Simulation summary

trigonal lithium indium telluride in P3m1, (0001)-plane biaxial strain: +0.75% by PW91 => lowest optical phonon at the zone centre (negative if imaginary) 29.53 cm⁻¹
tetragonal LaB5P in P4mm by MACE-MPA-0 (machine-learned potential) => lowest optical phonon at the zone centre (negative if imaginary) 154.3 cm⁻¹
trigonal ReSSe in P-3m1 by vdW-DF-cx => lowest optical phonon at the zone centre (negative if imaginary) 25.34 cm⁻¹
orthorhombic Sn2Cu3Ni3 in Pmm2 by MACE-MPA-0 (machine-learned potential) => lowest optical phonon at the zone centre (negative if imaginary) 92.35 cm⁻¹
rhombohedral Zn3CdS3Se in R3m, uniaxial [0001] strain of -1% by DFT-PBEsol => lowest optical phonon at the zone centre (negative if imaginary) 59.89 cm⁻¹, mean electronic relative permittivity 6.504, long-wavelength refractive index (mean over directions) 2.550
MnFePdNi5 in Amm2 by PET-OMat-S (machine-learned potential) => lowest optical phonon at the zone centre (negative if imaginary) 131.2 cm⁻¹
BiSbCl6, free-standing 2D crystal by DFT-PBEsol => lowest optical phonon at the zone centre (negative if imaginary) -47.41 cm⁻¹
trigonal ZnMgSe2 in P3m1, (0001)-plane biaxial strain: +2.4%, cell clamped out of plane by DFT-PBE => lowest optical phonon at the zone centre (negative if imaginary) 58.17 cm⁻¹